| Formula | Symmetry | Case | Functional | Average distance between the defect B atom and 3 neighboring Si atoms [Å] | Average distance between the defect O atom and 3 neighboring Si atoms [Å] |
|---|---|---|---|---|---|
| 3C-carborundum | No. 216 | boron–oxygen defect pair (BC–OC), 3C polytype, charge +1, Cs symmetry | PBEsol at r2SCAN's lattice | 1.896 | 1.940 |